DFT results

[r2SCAN] Cd4SnS3Se2 in Imm2, orthorhombic: lowest optical phonon frequency at Γ (imaginary shown as negative) = 28.59 cm-1
[PBEsol] chalcopyrite ZnSiSb2, -0.5% (100) biaxial strain: volume = 27 Å³/atom
[HSE06] NbIr2Cu in P4/mmm, tetragonal: bulk modulus B = 279 GPa
[PBEsol+DMFT] InGeCrF6 in P3, trigonal, under uniaxial strain of -0.75% in the [11-20] direction: max. long-lived d moment (PM state) = 2.958 μB, largest instantaneous d-shell magnetic moment = 3.040 μB
[LDA] Nb3Cu2AuZn6 in Cmmm, orthorhombic (remark: doubtful: it includes the strain energy of another functional's geometry): energy of mixing ΔE_mix (reference states: NbCuZn2 and NbAuZn2, both in space group P4/mmm) = -0.486 meV atom⁻¹
[PBEsol+DMFT] VFe2Si in Fm-3m, at 7.5 GPa: max. long-lived d moment (PM state) = 0.485 μB, largest instantaneous d-shell magnetic moment = 1.755 μB, mass enhancement factor = 1.702
[PET-OMat-S (machine-learned potential)] CoPdNi2In in P3m1, trigonal: bulk modulus B = 129 GPa
[PET-OMat-S (machine-learned potential)] TaFeCoSi in F-43m, cubic: volume = 13 Å³/atom
[r2SCAN+rVV10] Pd2SiGeS6 in Cm, monoclinic: volume = 21 Å³/atom
[HSE12s] ScGe2 in Cmcm, +2% biaxial strain in the (001) plane (remark: without LO-TO splitting): highest-frequency Γ mode without LO–TO splitting = 272 cm-1
[r2SCAN] NaAuZn2Sn in I4mm, tetragonal, in the unit cell of SrAuZn2Sn: density of states within about 0.2 eV of the Fermi energy = 0.361 states/eV per atom
[HSE06] BaSrSi in F-43m: volume = 40 Å³/atom
[HSE06] BaPt2In in R-3m, rhombohedral: density of states within about 0.2 eV of the Fermi energy = 0.395 states/eV per atom, Fermi velocity averaged over the Fermi surface = 6.130 10⁵ m/s, shear modulus (VRH average) = 25.87 GPa, E_VRH = 68.07 GPa, second-order elastic constant C11 = 133.7 GPa, second-order elastic constant C12 = 67.55 GPa
[PBEsol] Sc2GaN3 in Pmmm, orthorhombic: density = 5.216 g cm⁻³, mean distance to the closest neighbouring atom = 2.181 Å, unit-cell parameter a = 3.113 Å, b-axis lattice constant = 4.443 Å, c = 9.285 Å, average distance from the Ga site to its 6 nearest neighbors = 2.192 Å
[PET-OMat-S+D3(BJ) (machine-learned potential)] rhombohedral barium titanium oxide, under uniaxial strain of -1.6% in the [1-100] direction: elastic strain energy = 1.879 meV atom⁻¹, uniaxial stress (tension positive) = -3.144 GPa
[PBEsol] Sr2ZnAl in R3m, rhombohedral: lowest optical phonon frequency at Γ (imaginary shown as negative) = 74.01 cm-1, ρph(300 K) in the ab plane = 40.52 μΩ-cm, ρc (phonon-limited, 300 K) = 42.07 μΩ-cm, electron-phonon coupling strength λ = 0.432, electron mean free path λ (300 K) = 4.403 nm